DFT results

clean 2×1-reconstructed Si(001) surface, band of the wag of AsH2 bonded to Ge (one mode per cell) at the reacting site after the step AsH3(g) → AsH2* + H* (at neighbouring atoms of two dimers in one row (bare Ge and bare Ge)), 2.4 nm² surface cell by rev-vdW-DF2 (remark: the product may have lower forms) -> harmonic wavenumber 565 1/cm